{"compound": "ordered Ba₀.₈₇₅Sr₀.₁₂₅Si₂", "space_group": "Pm", "method": "vdW-DF3-opt1", "remark": "doubtful: it includes the strain energy of another functional's geometry", "energy of mixing from BaSi2 and SrSi2 in the Pnma structure [meV/atom]": -1.683}
{"compound": "ordered Zr₀.₅Ti₀.₅Cl₃", "space_group": "Fm-3m", "method": "vdW-DF-C09", "remark": "not the ground state", "magnetic moment [μB per atom]": 0.2}
{"compound": "MoRhAg", "space_group": "Imm2", "method": "PET-OMat-S (machine-learned potential)", "volume [Å³ per atom]": 16}
{"compound": "ZrPdAl", "space_group": "P6₃/mmc", "method": "DFT-HSE06", "remark": "doubtful: it includes the strain energy of another functional's geometry", "formation energy [eV per atom]": -0.8}
{"compound": "AgIn", "space_group": "P4/nmm", "method": "DFT-HSE06", "remark": "doubtful", "mean Fermi velocity [10⁵ m/s]": 10.82}
{"compound": "Ti2Ge", "space_group": "I4/mcm", "method": "r2SCAN+SOC", "formation energy [eV per atom]": -0.6}
{"compound": "BiIn₃S₂Te₄", "space_group": "R3m", "system": "on the lattice of BiSc3S2Te4", "method": "r2SCAN+D3(BJ)", "density of states within about 0.2 eV of the Fermi level [states/eV per atom]": 0.159}
{"compound": "Sr₄SbCl₅", "space_group": "Immm", "method": "r2SCAN+D3(BJ)-ATM", "remark": "doubtful", "hole mass (harmonic mean over directions) [m_e]": 0.588}
{"compound": "Hf3In", "space_group": "Pm-3n", "method": "DFT-HSE06", "volume [Å³ per atom]": 22}
{"compound": "In₂GaAlSb₂P₂", "space_group": "P1", "method": "PET-OMat-S+D3(BJ) (machine-learned potential)", "formation energy [eV per atom]": -0.2}
{"compound": "2H-tungsten(IV) selenide", "space_group": "P6₃/mmc", "system": "+4.5% biaxial strain in the (0001) plane, other dimensions held", "method": "optB88-vdW", "energy relative to the unstrained cell [meV/atom]": 54.35, "mean in-plane stress, positive in tension [GPa]": 8.236}
{"compound": "Ga₃Al₂Bi₃Sb₂", "space_group": "C2", "system": "+2.4% biaxial strain in the (001) plane", "method": "BEEF-vdW", "lowest optical phonon at the zone centre (negative if imaginary) [cm⁻¹]": 46.51}
{"compound": "CaSe3", "space_group": "Pc", "method": "MS-PBEl", "formation energy [eV per atom]": -0.9}
{"compound": "LiCu2PSe4", "space_group": "I-42m", "method": "DFT-HSE06", "remark": "doubtful", "hole mass (harmonic mean over directions) [m_e]": 0.558}
{"compound": "CaCu₄In", "space_group": "F-43m", "system": "+1.5% uniaxial strain along [001]", "method": "WC", "density of states within about 0.2 eV of the Fermi level [states/eV per atom]": 0.484}
{"compound": "TiTaCd₂", "space_group": "P4/mmm", "method": "DFT-PBEsol", "density of states within about 0.2 eV of the Fermi level [states/eV per atom]": 0.915, "mean Fermi velocity [10⁵ m/s]": 3.658, "spin polarisation near the Fermi level [%]": -7.61, "shear modulus (Hill average) [GPa]": 48.58, "Young's modulus (Hill average) [GPa]": 127.8, "elastic constant C11 [GPa]": 194.4}